Simulation summary

| formula | space group | system | experiment | theory | remark | result |
|---|---|---|---|---|---|---|
| ordered Hf₀.₂₅Zr₀.₂₅Ti₀.₅Se₂ | P2/m | atomically thin sheet, 1-layer | - | SevenNet-l3i5 (machine-learned potential) | doubtful: it includes the strain energy of another functional's geometry | formation energy -1.21 eV per atom |
| In₃TeSeS | Cm | atomically thin sheet, number of layers: 2 | - | PBE+D3(BJ) | - | mean electron effective mass 0.17 electron masses |
| rutile-type IrO₂ | - | point defect Cr_Ir, 1-in-8 replacement | - | r2SCAN | - | substitution energy -3.86 eV |
| Ni₃Cu₃Sn₂ intermetallic | P6̄m2 | - | - | PET-OMat-S (machine-learned potential) | - | elastic constant C44 46.32 GPa |
| Y4SeSTe4 | Imm2 | - | - | PBE | - | volume 35.2 Å³ per atom |
| rutile ZnF2 | P42/mnm | neutral F interstitial, 24-atom cell, Zn-rich | - | SevenNet-l3i5 (machine-learned potential) | - | formation energy 4.77 eV |
| ordered Cd₀.₇₅Hg₀.₂₅S₀.₂₅Te₀.₇₅ | R3m | - | - | PET-OMat-S+D3(BJ) (machine-learned potential) | - | bulk modulus 36 GPa |
| HgCdSTe | P-4m2 | P substituting for S, 1 in 8 | - | r2SCAN | - | theoretical widest gap near the Fermi level 0.215 eV; theoretical gap between filled and empty levels 0.000 eV |
| RhPd intermetallic | P4/mmm | (110)-oriented surface, 9.6 Å thin film | - | PBEsol | - | density of states within about 0.2 eV of the Fermi level 1.821 states/eV per atom |
| K3P | P63/mmc | (0001) surface, 15.2 Å film | - | PBE | - | surface energy 0.21 J/m² |
| molybdenum gallium sulfide (Mo₄GaS₈) | F4̄3m | (001)-oriented surface, 14.7 Å thin film | - | r2SCAN | doubtful: it includes the strain energy of another functional's geometry | surface energy 0.45 J/m² |
| MgW intermetallic | Cmmm | neutral point defect V_Mg, (001) biaxial strain ε = -1.5%, 36-atom cell, Mg-rich limit | - | PET-OMAD-S (machine-learned potential) | - | formation energy 0.66 eV |
| hafnium vanadium hydride (HfVH₄) | R3̄m | neutral point defect v_V, supercell of 24 atoms | - | LDA | - | density of states within about 0.4 eV of the Fermi level 0.431 states/eV per atom; net spin moment of the cell 0.002 μB; largest spin moment on one atom 0.001 μB |
| insizwaite (PtBi₂) | - | point defect Zn_Pt, Zn doping level: 25% | - | PBE | - | density of states within about 0.4 eV of the Fermi level 0.510 states/eV per atom |
| ordered ZnSn₀.₅Ge₀.₅N₂ | Pc | - | - | PBE | - | theoretical widest gap near the Fermi level 0.782 eV; theoretical gap between filled and empty levels 0.782 eV |
| SiSbAsO₇ | P6₃ | - | - | SCAN | - | mean electron effective mass 0.49 electron masses |
| titanium molybdenum nitride (TiMoN₂) | P6₃/mmc | (112̄0)-oriented surface, 7.2 Å thin film | - | r2SCAN | - | density of states within about 0.2 eV of the Fermi level 0.530 states/eV per atom |
| Hf2GeSi3N8 | Cm | - | - | PBEsol | doubtful: the cell and its end members may not have kept one structure | energy of mixing from Ge3Si3N8 and Hf3Si3N8 in the Imm2 structure 73.55 meV/atom |
| YAgMg intermetallic | P31m | neutral point defect Mg_Ag, pure-element reservoirs, 27-atom supercell | - | r2SCAN+D3(BJ)-ATM | doubtful: it includes the strain energy of another functional's geometry | formation energy 0.14 eV |
| Cs2PbSnI6 | P4/mmm | - | - | SevenNet-l3i5 (machine-learned potential) | - | formation energy -1.09 eV per atom |
| delta′-LiAl₃ (111) | - | 4.6 Å thin film | - | LDA (VWN) | doubtful: it includes the strain energy of another functional's geometry | surface energy 0.89 J/m² |
| hexagonal GeO₂ (0001) | - | 5.7 Å thin film | - | PBE0@PBE | - | electron affinity 5.27 eV |
| cobalt germanide (Co₃Ge₂) | P6̄m2 | (112̄0)-oriented surface, 3.9 Å thin film | - | PBE | - | density of states within about 0.2 eV of the Fermi level 1.232 states/eV per atom; spin polarisation near the Fermi level -44.35 %; largest spin moment on one atom 1.072 μB |
| diamond cubic Si (111) | Fd3̄m | slab thickness 12.6 Å, H-passivated | bulk Si (Fd-3m): smallest direct gap = 3.48 eV | HSEsol | - | theoretical smallest direct gap 2.383 eV |